Within rev-vdW-DF2, the band of the antisymmetric W-F stretch of F bonded to W (one mode per cell) at the reacting site after the step O-H* + WF6 → O-WF5* + HF on amorphous InGaZnO<sub>4</sub> with 6.9 OH/nm² (1.2 nm² surface cell) (remark: such values missed their lab check in r2SCAN+rVV10; one small patch, and a learned potential made the glass; the product may have lower forms) is found to have a harmonic frequency ω of 577 cm⁻¹.

The reaction Ge-Se + NH3 → Ge-NH2 + H-Se of one molecule with one Ge-Se bond in amorphous GeSe (at one 2.5 Å bond picked for a low transition state, with the attacked Ge bonded to 2 Se, and the leaving Se to 2 Ge at an angle of 93° to the bond, before the molecule comes) was studied in r²SCAN+rVV10 (remark: a learned potential made the glass), where its partial charge of the attacked germanium from Bader analysis equals 0.72 e and its net Bader charge on the departing Se equals -0.61 e.

An O atom (of a hydroxyl; neighbours Zn at 2.01 Å (which has 4 O), In at 2.08 Å (5 O), Zn at 2.30 Å (5 O); H at 1.000 Å; 1.0 Å from the defect) at interstitial H (charge -1; as a hydroxyl; nearest metals Zn at 2.5 Å, Zn at 2.6 Å, In at 2.7 Å, In at 2.7 Å and In at 2.8 Å) in amorphous oxide of In and Zn in the atomic ratio 5:1 was studied in HSE06 on r²SCAN geometries (remark: such values missed their lab check; a learned potential made the glass; it may ionize in a larger cell; metals trap two of the electrons, and in HSE06 such forms are almost never as stable as charge +1), where its ¹⁷O C_Q equals -4.43 MHz and its EFG tensor asymmetry equals 0.74.

Within r²SCAN+rVV10, the reaction Hf* + 4 F* + 4 Hacac(g) → Hf vacancy + Hf(acac)4(g) + 4 HF(g) at a top Hf atom (originally bonded to 6 F) on (-111) HfF<sub>4</sub> surface (1.78 nm² supercell) (remark: this method missed its lab check on which materials etch) is found to have an overall reaction energy, normalized per atom removed of 2.92 eV.

the reaction Ge(GeH<sub>3</sub>)(OH)<sub>2</sub>-GeH<sub>3</sub> + H2O (Ge-Ge cleavage, aqueous, Ge cluster model) (associative reaction in pure water with 4 more waters included explicitly) was studied in ωB97M-V/SMD//B3LYP-D4 (remark: this method missed its lab check), where its free energy of the pre-reaction complex with respect to the isolated reactants at 25 °C equals 13.0 kJ mol⁻¹, its ΔG for forming the first intermediate, an adduct, from the separate reactants at 25 °C equals 99.6 kJ mol⁻¹, its Gibbs free energy of the second intermediate (bond cleaved, new group on the central atom) relative to the separated reactants at 25 °C equals 134.1 kJ mol⁻¹ and its G<sub>rel</sub> of the product complex (25 °C, reference: infinitely separated reactants) equals 8.8 kJ mol⁻¹.

O on N's site next to Ti on Al's site in wurtzite AlN in P63mc (charge 0, spin 1, about Cs symmetry, nucleus: Ti with 3 N at 2.06 to 2.14 Å and 1 O at 2.16 Å, part of the defect and with the most spin) was studied in PBEsol on HSE06 geometries, where its local spin population from Voronoi analysis equals 1.489 electrons.

Within HSE06 (partly with r²SCAN force constants) + T-matrix and Boltzmann transport, the point defect Ir<sub>Ga</sub> in β-gallium sesquioxide in C2/m (oct. Ga site, uncharged, defect conc. 1E20/cm³, direction-averaged) (remark: the same calculation in r2SCAN missed its lab check) is found to have a lattice thermal conductivity κ<sub>L</sub> at 200 K of 23.6 W/m·K, a lattice thermal conductivity κ<sub>L</sub> at 400 K of 10.9 W/m·K and a lattice thermal conductivity κ<sub>L</sub> at 600 K of 7.24 W/m·K.

Within PBEsol on HSE06 geometries, Hf on Ga's site with added H (charge +2; 2.3 Å into the amorphous InGaZnO4 from the interface; nearest its centre are O at 1.1 Å, H at 1.4 Å and Hf at 1.4 Å) in a stack of all-amorphous HfO<sub>2</sub>-on-InGaZnO<sub>4</sub> stack (remark: atoms' shifts narrowly missed their lab check; one small model of the interface; includes a wider rearrangement of the stack) is found to have a change in initial-state O 1s binding energy caused by the defect at one atom 1.1 Å from its centre of 0.10 eV, a change in initial-state O 1s binding energy caused by the defect at one atom 2.1 Å from its centre of 0.73 eV, a change in initial-state O 1s binding energy caused by the defect at one atom 2.2 Å from its centre of 0.88 eV, a change in initial-state O 1s binding energy caused by the defect at one atom 2.3 Å from its centre of 1.01 eV, a change in initial-state Zn 2p binding energy caused by the defect at one atom 2.6 Å from its centre of 0.45 eV and a change in initial-state O 1s binding energy caused by the defect at one atom 2.7 Å from its centre of 0.62 eV.

Within HSE06 (partly with r²SCAN force constants) + T-matrix and Boltzmann transport, the point defect B<sub>i</sub> in elemental silicon (q = -1, defect density 1×10²⁰ cm⁻³, without phonon-carrier scattering) (remark: the same calculation in r2SCAN missed its lab check on dopants that give free carriers; rough, as its electronic state depends on the k-points) is found to have a lattice thermal conductivity κ<sub>L</sub> at 200 K of 115 W/m·K, a lattice thermal conductivity κ<sub>L</sub> at 400 K of 62.9 W/m·K and a lattice thermal conductivity κ<sub>L</sub> at 600 K of 44.9 W/m·K.

An O atom (neighbours Ga at 2.00 Å (which has 5 O), In at 2.03 Å (5 O), In at 2.22 Å (6 O); 2.71 Å from the defect) at an O vacancy (charge 0; the missing O was bonded to 2 In and 1 Ga; nearest metals In at 1.7 Å, Ga at 1.9 Å, In at 2.4 Å, In at 3.4 Å and In at 3.4 Å) in amorphous oxide of In and Ga in the atomic ratio 2:1 was studied in LAK on r²SCAN geometries (remark: such values missed their lab check; a learned potential made the glass; it may ionize in a larger cell), where its ¹⁷O C_Q equals 4.89 MHz and its EFG tensor asymmetry equals 0.18.

Within r²SCAN+rVV10, a shorted metal-ferroelectric-metal structure of Pca2_1 Hf<sub>0.5</sub>Zr<sub>0.5</sub>O<sub>2</sub>(001) with Ti-terminated TiN(111) as top and bottom electrodes (8 cation planes thick, ordered alloy, rock-salt TiN strained to fit the film, single domain, polarization counted from cubic fluorite, with Sn in place of all the outermost cations at its top interface) (remark: not checked against measurements; an interface reacted) is found to have an up-minus-down polarization difference in n-type SBH, averaged over both electrodes of -0.22 eV, an E<sub>up</sub> − E<sub>down</sub> per unit area of -1.11 J/m2 and a bias V<sub>TE</sub> on the top electrode for degenerate ±P states (linear approximation) of 1.29 V.

Within r2SCAN, a Zn atom (bonded to 4 O; to 3 O without the defect; 3.31 Å from the defect) at an O vacancy (charge +2; the missing O was bonded to 3 In; nearest metals In at 2.4 Å, In at 2.5 Å, In at 3.0 Å, Zn at 3.1 Å and In at 3.2 Å) in amorphous In-Ga-Zn oxide (In:Ga:Zn = 3:1:1) (remark: not checked against measurements; a learned potential made the glass; without the cell's charged background, about 0.2 eV higher per unit of positive charge; with the core hole its sign may differ) is found to have a ΔE<sub>B</sub>(Zn 1s, initial state) with respect to the pristine-film Zn average of 0.04 eV and a ΔE<sub>B</sub>(Zn 1s, initial state) with respect to the same site in the defect-free cell of -0.15 eV.